First-principles data

Crystal  Space group  System  Theory  Result
NaCuZrTe3  Pnma  -  DFT (PBEsol)  volume 26.4 Å³ per atom
orthorhombic CaMg4Ir  Pmma  Ir_Mg (q = 0) center (site 1 of 3), 24-atom cell  r2SCAN meta-GGA  density of states within about 0.4 eV of the Fermi level 0.509 states/eV per atom
(010)-oriented monoclinic Al2Si2O7 surface  C2/m  8.1 Å film  DFT (PBEsol)  electron affinity 3.07 eV
Ta5S8  C2/m  sheet, 2 layers  r²SCAN-L  work function 5.79 eV
monoclinic Mg2Au3Ag2Hg2  Cm  -  LDA (VWN)  density of states within about 0.4 eV of the Fermi level 0.262 states/eV per atom
(100)-oriented orthorhombic Ga2AlSb3 surface  Cmc21  13.0 Å film  HSE06 hybrid DFT  ionization potential 5.08 eV
hexagonal WC  P-6m2  Cr_W center, 1 in 18  vdW-DF2  density of states within about 0.4 eV of the Fermi level 0.176 states/eV per atom
tetragonal Ag7Cu  P4/mmm  v_Ag (q = 0) center (site 2 of 4), 32-atom cell  SG4  density of states within about 0.4 eV of the Fermi level 0.287 states/eV per atom